r²SCAN predicts that tetragonal AgAu5Si (space group P4/mmm, no. 123) has an unscreened Drude plasma energy of 7.28 eV, a smallest principal Drude plasma energy ħω_p of 7.21 eV, a plasmonic figure of merit −ε′/ε″ at 633 nm of 1.5, a solar-weighted absorptance of an optically thick sample of 24 %, a visible light transmittance of a 10 nm film of 35 % and a width of the hyperbolic frequency range of 0.00 eV. r²SCAN gives orthorhombic BaCu5Si2 (space group Immm, no. 71) an unscreened Drude plasma energy of 4.67 eV, a smallest principal Drude plasma energy ħω_p of 2.84 eV, a lowest plasmon energy ħω_pl of 12.25 eV, a solar-weighted absorptance of an optically thick sample of 45 %, a visible light transmittance of a 10 nm film of 36 % and a width of the hyperbolic frequency range of 0.50 eV. r²SCAN predicts that orthorhombic Sc2Cu2Ga (space group Immm, no. 71) has an unscreened Drude plasma energy of 4.09 eV, a smallest principal Drude plasma energy ħω_p of 3.74 eV, a lowest plasmon energy ħω_pl of 13.78 eV, a plasmonic figure of merit −ε′/ε″ at 633 nm of 0.64, a solar-weighted absorptance of an optically thick sample of 39 % and a visible light transmittance of a 10 nm film of 38 %. r²SCAN gives VW5Cr4 (space group P4/mmm) an unscreened Drude plasma energy of 4.90 eV, a smallest principal Drude plasma energy ħω_p of 4.41 eV, a lowest plasmon energy ħω_pl of 12.31 eV, a solar-weighted absorptance of an optically thick sample of 37 %, a visible light transmittance of a 10 nm film of 14 % and a width of the hyperbolic frequency range of 0.00 eV. r²SCAN predicts that triclinic WRh5Ir4 (space group P1, no. 1) has an unscreened Drude plasma energy of 4.99 eV, a smallest principal Drude plasma energy ħω_p of 4.43 eV, a plasmonic figure of merit −ε′/ε″ at 633 nm of 0.59, a solar-weighted absorptance of an optically thick sample of 22 %, a visible light transmittance of a 10 nm film of 9 % and a width of the hyperbolic frequency range of 0.00 eV. r²SCAN gives orthorhombic FeCo2Ni (space group Cmme, no. 67) an unscreened Drude plasma energy of 6.66 eV, a smallest principal Drude plasma energy ħω_p of 6.59 eV, a lowest plasmon energy ħω_pl of 11.97 eV, a plasmonic figure of merit −ε′/ε″ at 633 nm of 0.34, a solar-weighted absorptance of an optically thick sample of 32 % and a visible light transmittance of a 10 nm film of 20 %. r2SCAN+rVV10 gives trigonal LaY2Bi3 (space group P-3m1, no. 164) an unscreened Drude plasma energy of 1.82 eV, a lowest plasmon energy ħω_pl of 12.56 eV, a solar-weighted absorptance of an optically thick sample of 59 %, a visible light transmittance of a 10 nm film of 33 %, a width of the hyperbolic frequency range of 0.00 eV and an average imaginary part of the interband relative permittivity (800–2500 nm) of 9.7. r²SCAN gives V8Al4C3N (space group P-3m1) an unscreened Drude plasma energy of 3.88 eV, a smallest principal Drude plasma energy ħω_p of 1.65 eV, a lowest plasmon energy ħω_pl of 13.54 eV, a solar-weighted absorptance of an optically thick sample of 48 %, a visible light transmittance of a 10 nm film of 25 % and a width of the hyperbolic frequency range of 0.00 eV. r2SCAN+rVV10 predicts that tetragonal BiScSe (space group P4/nmm, no. 129) has an unscreened Drude plasma energy of 5.06 eV, a smallest principal Drude plasma energy ħω_p of 1.47 eV, a lowest plasmon energy ħω_pl of 17.05 eV, a plasmonic figure of merit −ε′/ε″ at 633 nm of 0.23, a solar-weighted absorptance of an optically thick sample of 46 % and a visible light transmittance of a 10 nm film of 44 %. r²SCAN gives LiTl (space group Pm-3m) an unscreened Drude plasma energy of 8.92 eV, a lowest plasmon energy ħω_pl of 10.34 eV, a plasmonic figure of merit −ε′/ε″ at 633 nm of 6.0, a solar-weighted absorptance of an optically thick sample of 8 %, a visible light transmittance of a 10 nm film of 37 % and an average imaginary part of the interband relative permittivity (800–2500 nm) of 32. r²SCAN predicts that Ni9GaAs2 (space group P4/mmm) has an unscreened Drude plasma energy of 2.39 eV, a smallest principal Drude plasma energy ħω_p of 1.99 eV, a lowest plasmon energy ħω_pl of 18.53 eV, a plasmonic figure of merit −ε′/ε″ at 633 nm of 0.65, a solar-weighted absorptance of an optically thick sample of 35 % and a visible light transmittance of a 10 nm film of 21 %. r²SCAN predicts that Zr6NiAl2 (space group P-62m) has an unscreened Drude plasma energy of 3.84 eV, a smallest principal Drude plasma energy ħω_p of 2.34 eV, a lowest plasmon energy ħω_pl of 16.11 eV, a plasmonic figure of merit −ε′/ε″ at 633 nm of 0.01, a solar-weighted absorptance of an optically thick sample of 42 % and a visible light transmittance of a 10 nm film of 22 %.